Simulation summary

Q: What does r2SCAN with spin–orbit coupling + Boltzmann transport with a constant mean free path give for nickel(II) telluride (NiTe) in R-3m, rhombohedral (r2SCAN structure) (remark: the same calculation in r2SCAN missed its lab check; without dispersion, so weakly bound layers or chains may lie too far apart)?
A: The ordinary R_H at 295 K (H ∥ a, low-field limit, negative if electron-like) is 1.63 ×10⁻¹⁰ m³/C, the ordinary Hall resistivity per unit field ρ_H/B at 295 K for weak B along c (negative for electron-like conduction) is 2.36 ×10⁻¹⁰ m³/C and the 295 K ordinary Hall coeff. (low field, avg. over directions, − for electrons, + for holes) is 1.87 ×10⁻¹⁰ m³/C.

Q: What does r2SCAN + Boltzmann transport with a constant mean free path give for CoMo3B3 in Cmcm, orthorhombic (r2SCAN structure, axes a < b < c) (remark: this method missed its lab check; a component's sign depends on the scattering that is assumed; the bands' parts of the mean Hall coefficient nearly cancel, so unequal scattering could change even its sign)?
A: The ordinary R_H at 295 K (H ∥ a, low-field limit, negative if electron-like) is 0.969 ×10⁻¹⁰ m³/C, the low-field Hall coefficient R_0 for H ∥ b at T = 295 K is 0.296 ×10⁻¹⁰ m³/C, the ordinary Hall resistivity per unit field ρ_H/B at 295 K for weak B along c (negative for electron-like conduction) is -2.70 ×10⁻¹⁰ m³/C and the 295 K ordinary Hall coeff. (low field, avg. over directions, − for electrons, + for holes) is -0.477 ×10⁻¹⁰ m³/C.

Q: What does PBE0-D3(BJ) give for the gas-phase reaction SiH3(Me-amd) → SiH3 + Me-amd (Me-amd: N,N'-dimethylacetamidinato) (remark: not checked against measurements)?
A: The DH_298 (bond dissociation enthalpy) is 365.5 kJ/mol and the reaction entropy at a temperature of 298 K and a pressure of 1 bar is 169 J/(mol K).

Task: estimate the PBE0-D3(BJ)//ωB97X-D3(BJ) result for the gas-phase dissociative electron attachment e⁻ + Sn(OH)(Me-amd) → Sn(Me-amd) + OH⁻ (Me-amd: N,N'-dimethylacetamidinato) (remark: not checked against measurements).
Answer: 0 K thermochemical threshold energy 2.20 eV

Task: estimate the ωB97M-V//ωB97X-D3(BJ) result for gaseous Zr(SiH3)Cl3 (name: trichloro(silyl)zirconium).
Answer: Si 3p contribution to the hole orbital after ionisation without geometry relaxation 50 %, Zr 4d contribution to the hole orbital after ionisation without geometry relaxation 26 %, H 1s contribution to the hole orbital after ionisation without geometry relaxation 10 %, Zr 5s contribution to the hole orbital after ionisation without geometry relaxation 6 %, residual weight of the vertically ionized orbital after projecting out the occupied free-atom shells 6 % and r_rms of the orbital vacated on vertical ionisation 1.7 Å

Q: What does PBE0-D3(BJ)//ωB97X-D3(BJ) give for gaseous RuO2F⁺ (triplet, cation of: fluorodioxoruthenium) (remark: the singlet is spin-contaminated, so the true gap may differ much; a ground state's spin is unsure)?
A: The electronic energy of the singlet state with respect to the triplet state is 0.09 eV.

Task: estimate the harmonic transition-state theory on rev-vdW-DF2 result for SiH2F2* → SiH2F* + F* on the Si-terminated (10-11) surface of hexagonal MoSi2 (remark: this method missed its lab check on barriers).
Answer: log10 of the forward rate constant in s⁻¹ at 200 °C 2.9, log10 of the forward rate constant in s⁻¹ at 300 °C 4.3, log10 of the forward rate constant in s⁻¹ at 400 °C 5.3 and log10 of the reactive uptake coefficient per gas-surface collision at T = 300 °C -8.8

Q: What does PBE0-D3(BJ)/SMD//B3LYP-D4 give for HO2⁻-mediated Si–H bond oxidation of the SiGe model cluster Si(GeH3)F2–H in aqueous solution (3 further explicit waters, etchant at 1 mol/L, multistep oxidation) (remark: this method missed its lab check; the change with temperature is unreliable)?
A: The log10 of the Eyring rate constant per bond (s⁻¹) at 80 °C and 1 M etchant is 4.9.